{"compound": "V2FeC2", "space_group": "Cmcm", "method": "r2SCAN meta-GGA", "maximum magnetic moment on an individual atom [μ_B]": 1.88, "μ_0M_s [T]": 0.49, "magnitude of the spin polarisation P at the Fermi energy [%]": 37, "energy by which FM order is favored over the best competing order [meV per magnetic atom]": 22.4}
{"compound": "triclinic Li4Fe5(PO4)6", "space_group": "P-1", "method": "r2SCAN+U", "remark": "the magnetic order is undecided", "maximum magnetic moment on an individual atom [μ_B]": 4.04, "μ_0M_s [T]": 0.10, "energy by which FM order is favored over the best competing order [meV per magnetic atom]": -13}
{"compound": "orthorhombic manganese monoxide", "space_group": "Cmc2_1", "expt.": "MnO (phase not stated): ordered moment = 4.58 μB (for Mn, type-II antiferromagnetic phase)", "method": "r2SCAN+U", "maximum magnetic moment on an individual atom [μ_B]": 4.00, "μ_0M_s [T]": 0.00, "energy by which FM order is favored over the best competing order [meV per magnetic atom]": -167}
{"compound": "rhombohedral Li4Fe3F12", "space_group": "R-3", "method": "r2SCAN+U", "remark": "the magnetic order is undecided", "maximum magnetic moment on an individual atom [μ_B]": 4.08, "μ_0M_s [T]": 0.00, "energy by which FM order is favored over the best competing order [meV per magnetic atom]": -32}